C_N (inner site) in free-standing monolayer WSi<sub>2</sub>N<sub>4</sub> was studied in r2SCAN+rVV10 (remark: depends on the cell's size; not checked against measurements), where its formation energy when neutral (from graphite and N2 gas) equals 3.06 eV.
the gas-phase reaction Ru(dmbd)(CO)2 + Si(CH3)(OSiH3)3 → Ru(Si(OSiH3)3)(dmbd)(CH3)(CO)2 (second reactant: a molecular model of a methyl; surface modeled: a low-k organosilicate; dmbd: 2,3-dimethylbutadiene) was studied in ωB97X-D3(BJ), where its distance in the product between the formerly bonded Si and C atoms equals 2.78 Å, its residual Si···C Mayer bond order in the product after cleavage of that bond equals 0.08, its length of the new ruthenium–silicon bond in the reaction product equals 2.33 Å, its Mayer bond order of the new Ru-Si bond in the product equals 0.84, its length of the new ruthenium–carbon bond in the reaction product equals 2.22 Å and its Mayer bond order of the new Ru-C bond in the product equals 0.84.
Within RPBE, a Ta monomer on Pt(100) (remark: the same calculation in r2SCAN+rVV10 missed its lab check on barriers; the adatom is metastable, as it's lower once it enters or rearranges the surface) is found to have a lowest hopping diffusion barrier of 2.017 eV and an adatom–surface atom exchange barrier, E<sub>ex</sub> of 0.046 eV.
Within optB86b-vdW, a bilayer of GaSe-type GaInS2 (S-In-Ga-S from the bottom) on ZrS2 in AbC AccA stacking (sites lettered from the bottom, anions in capitals, strained to a common lattice) (remark: not checked against measurements) is found to have a valence band edge E<sub>v</sub> relative to the vacuum above the top surface of -6.184 eV and a conduction band minimum relative to the top vacuum level of -5.040 eV.
The band of the umbrella of CH3 bonded to Si (2 modes per cell) at the reacting site after the step O-H* + SiMe3(OEt) → O-SiMe2(OEt)* + CH4 on a-SiO<sub>2</sub> surface at a coverage of 4.1 OH/nm² (cell area 1.5 nm²) was studied in rev-vdW-DF2 (remark: not checked against measurements; one small patch, and a learned potential made the glass; the product may have lower forms), where its infrared intensity I<sub>⊥</sub> (per cell, field perpendicular to the surface plane) equals 21 km/mol.
Zr(NEtMe)4 adsorbed on GaN(0001), with OH on three in four of the top Ga atoms and H2O on the rest (coverage 0.95 per nm², reacted: ZrC12H34N4 (with H2 from the surface, on O)) was studied in ωB97M-V//r2SCAN+rVV10 (remark: not checked against measurements; the slab has an unscreened polarization field; the surface is metastable, as it has a lower form; other products may be lower), where its adsorption energy with surface reaction, referenced to the gas-phase molecule (exothermic negative) equals -2.69 eV.
Within r2SCAN + Landauer transport, W at the Σ3 (111)[1-10] symmetric tilt grain boundary (coherent twin) in fcc Ir (substituting for Ir, 5.21 solute atoms per nm²) (remark: this method missed its lab check on pure metals' clean boundaries; may not be converged) is found to have an excess specific resistance relative to the clean boundary of 0.318 fΩ m², a RA product of 0.416 fΩ m², a mean electron reflectivity of 44.1 % and a G/A (Landauer) of 1.059 ×10¹⁵ S/m².
Within RPBE ΔSCF on r2SCAN+rVV10 geometries, a Ru atom (bonded to 7 C, and to Co of the surface) of intact adsorbed tricarbonyl(1,3-cyclohexadiene)ruthenium on bare (0001)-oriented cobalt surface (adsorbed at an areal density of 1.19/nm²) (remark: not checked against measurements; less sure for a transition metal in a compound) is found to have a core-level Ru 3d5/2 binding-energy shift (relative to Ru bonded to 7 C in gaseous Ru(chd)(CO)3, after adding the adsorbate-free surface's work function) of -1.99 eV.
Within RPBE//r2SCAN+rVV10, the reaction H* + H* → H2(g) (recombinative desorption) at two bonded surface atoms (Ga-H and As-H) on otherwise clean GaAs(110), strained by +1.5% in its plane (1.39 nm² cell) (remark: r2SCAN+rVV10 missed its lab check on barriers; a higher saddle may lie on the way) is found to have a ΔE‡ of 1.30 eV and an E<sub>a</sub>,rev (from adsorbed products) of 1.37 eV.
Within r2SCAN, an O atom (bonded to 3 In; 3.74 Å from the defect) at interstitial H (charge +1; as a hydroxyl; nearest metals Ga at 2.5 Å, In at 2.6 Å, In at 2.9 Å, In at 3.0 Å and In at 3.1 Å) in amorphous ternary oxide containing indium and gallium in a mole ratio of 3 to 1 (remark: not checked against measurements; a learned potential made the glass; without the cell's charged background, about 0.2 eV higher per unit of positive charge; with the core hole its sign may differ) is found to have an initial-state chemical shift of the O 1s binding energy from its mean in the defect-free film of -0.10 eV and an initial-state ΔBE(O 1s) vs. the same atom without the defect of 0.02 eV.
Within rev-vdW-DF2, the reaction Ru(CH3)Cp(CO)2* → RuCp(CO)2* + CH3* on Ru(0001) precovered with 6.3 CH3 per nm² (1.59 nm² cell) (remark: this method missed its lab check on clean surfaces' barriers; the layer rearranges into a higher form than its reference, and a lower one may exist; the search may have missed a lower arrangement of the layer) is found to have an activation energy from the adsorbed reactant of 0.80 eV and a TS energy shift, covered minus clean surface, gas-referenced of 1.98 eV.
N<sub>2</sub>H<sub>4</sub> adsorbed on Mo(110) already carrying 1.1 C<sub>6</sub>H<sub>6</sub> adsorbates per square nanometre (surface cell area 1.75 nm²) was studied in RPBE//rev-vdW-DF2 (remark: the same calculation in rev-vdW-DF2 missed its lab check on clean surfaces; the clean surface's cell may differ in width), where its E<sub>ads</sub> − E<sub>ads</sub>(clean surface), positive if weaker equals 0.28 eV.
Within rev-vdW-DF2, a single I_Ni substitutional defect in the first atomic layer of ferromagnetic Ni(100) (relaxed I position: off-site) (remark: this method missed its lab check on pure metals; metastable, as the impurity lies lower away from the site) is found to have an energy to replace nickel with iodine, using ferromagnetic solid nickel and gas-phase HI minus ½ H<sub>2</sub> as reservoirs of -1.83 eV and a seg. energy (ref. like site at depth 5.2 Å, negative favors this site) of -3.88 eV.
Within HSE06//r2SCAN+rVV10, S-covered Ge(100) at 3.1 S atoms/nm², starting from the clean p(2×2) buckled-dimer surface (1.28 nm² surface cell) (remark: a rebuilt layer, which a real surface needn't reach; r2SCAN+rVV10 missed its lab check on level shifts) is found to have a surface-modification-induced change in vacuum level relative to the electrostatic potential at the slab center of 0.94 eV.
Within HISS, an O vacancy with 2 N in place of 2 O beside it near the interface of orthorhombic HfO2(100) on amorphous SiO2 (0.7 Å into the orthorhombic HfO2 from interface 1) (remark: one site in one model; involves a charge at which two N have bonded as N2 or its anion; the defect moves or rebonds away from this site; includes a wider rearrangement of the stack; the same calculation in HSE06 missed its lab check) is found to have an ε(+4/+3) above the valence band of orthorhombic-phase HfO<sub>2</sub> of 2.89 eV and an ε(+3/0) above the valence band of orthorhombic-phase HfO<sub>2</sub> of 4.17 eV.
Within r2SCAN with HSE06 band edges, Pb on Zn's site in Zn4SeS3 (P-43m) (an ordered alloy, in the growth that favours it most, with chemical potentials relative to the elements of 0 eV for Pb and -0.36 eV for Zn) (remark: not checked against measurements) is found to have a formation energy E<sub>f</sub> of the defect with charge +2 for a Fermi level at the top of the valence band of 0.17 eV, a formation energy E<sub>f</sub> of the defect with charge +1 for a Fermi level at the top of the valence band of 0.66 eV, a formation energy E<sub>f</sub> of the defect with charge 0 for a Fermi level at the top of the valence band of 1.67 eV, a formation energy E<sub>f</sub> of the defect with charge -1 for a Fermi level at the top of the valence band of 5.16 eV, a formation energy E<sub>f</sub> of the defect with charge -2 for a Fermi level at the top of the valence band of 8.56 eV and a defect formation enthalpy with the Fermi energy at midgap of 1.67 eV.
Within r2SCAN+rVV10, HBr-covered rutile GeO<sub>2</sub>(110) (3.7 HBr/nm², initially bare) (1.07 nm² surface cell) (remark: from a provisional projection; sensitive to the slab's thickness) is found to have a mean ICOHP per Br-Ge bond, added Br with 1 Ge neighbors of -4.74 eV and a mean Br-Ge bond order (ICOBI) for added Br bonded to 1 Ge of 0.68.
Within r2SCAN on HSE06 geometries, Mg-site Cd in B1 MgO (charge +1, spin 1/2, about D2h symmetry, nucleus: Mg with 6 O at 2.05 to 2.12 Å, 2.12 Å from the atom with the most spin, mean of 2 alike) (remark: the isotropic part lacks core polarization) is found to have an A<sub>iso</sub>(²⁵Mg) of 0.51 MHz and an anisotropic ²⁵Mg hyperfine coupling constant b (A∥ = a + 2b) of -0.36 MHz.
Within detailed balance with unit sticking on optB88-vdW//rev-vdW-DF2, AlCl on Al-terminated NiAl(100) (remark: the same calculation in rev-vdW-DF2 missed its lab check on binding energies) is found to have a log10(k<sub>des</sub>/s⁻¹) at 200 °C of -11.4, a log10(k<sub>des</sub>/s⁻¹) at 300 °C of -6.7 and a log10(k<sub>des</sub>/s⁻¹) at 400 °C of -3.4.
gaseous Mo(NtBu)2(NMe2) (name: bis(tert-butylimido)(dimethylamido)molybdenum) was studied in binary-encounter-Bethe (BEB) theory on G0W0 levels//ωB97X-D3(BJ) (remark: not checked against measurements), where its electron-impact total ionization cross section (TICS) at 8 eV equals 0.117 Å², its electron-impact total ionization cross section (TICS) at 10 eV equals 1.15 Å², its electron-impact total ionization cross section (TICS) at 12 eV equals 2.83 Å², its electron-impact total ionization cross section (TICS) at 15 eV equals 7.39 Å², its electron-impact total ionization cross section (TICS) at 20 eV equals 17.1 Å² and its electron-impact total ionization cross section (TICS) at 30 eV equals 30.7 Å².
the V_O+H complex in a-InNbO with In:Nb = 5:1 (mean across sites, E<sub>F</sub> at CBM, reservoirs ½O<sub>2</sub> and ½H<sub>2</sub>) was studied in r2SCAN (remark: a learned potential made the glass; not checked against measurements; single trapped electrons weren't searched, and may be lower in hybrids; some of its traps are shallow in r2SCAN, and may ionise in a larger cell), where its E<sub>f</sub> (q = -1) equals 4.69 eV.
Within r2SCAN, an O atom (bonded to 4 In at 2.06 to 2.22 Å) in amorphous In-Ga oxide (In:Ga = 2:1) (defect-free, quenched sample 4) (remark: such values missed their lab check; a learned potential made the glass) is found to have an electric quadrupole coupling constant C_Q of the O-17 nucleus of 2.44 MHz and a quadrupole asymmetry parameter η of 0.44.
the prereaction complex for gas-phase formation of RuH<sub>2</sub>(SiH<sub>2</sub>Cl)Cl(PF<sub>3</sub>)<sub>3</sub> from RuH<sub>2</sub>(PF<sub>3</sub>)<sub>3</sub> and SiH<sub>2</sub>Cl<sub>2</sub> by oxidative addition (OA) (spin-zero state) was studied in ωB97X-D3(BJ), where its distance between the Si and Cl atoms whose bond is broken in the reaction equals 2.05 Å, its Mayer bond order of the reaction's scissile Si–Cl bond equals 1.15, its separation of the ruthenium and silicon atoms between which the reaction forms a bond equals 2.40 Å, its bond order (Mayer) of the Ru–Si bond formed on going from reactants to products equals 0.72, its separation of the ruthenium and chlorine atoms between which the reaction forms a bond equals 3.67 Å and its bond order (Mayer) of the Ru–Cl bond formed on going from reactants to products equals 0.00.
An O atom (bonded to 4 In; 2.71 Å from the defect) at an O vacancy holding two H (charge 0; as two H on metals; the missing O was bonded to 3 In; nearest metals In at 1.8 Å, In at 2.3 Å, In at 2.4 Å, In at 3.1 Å and In at 3.3 Å) in amorphous In-Zn oxide (In:Zn = 5:1) was studied in r2SCAN (remark: such values missed their lab check; a learned potential made the glass), where its electric quadrupole coupling constant C_Q of the O-17 nucleus equals 2.57 MHz and its quadrupole asymmetry parameter η equals 0.12.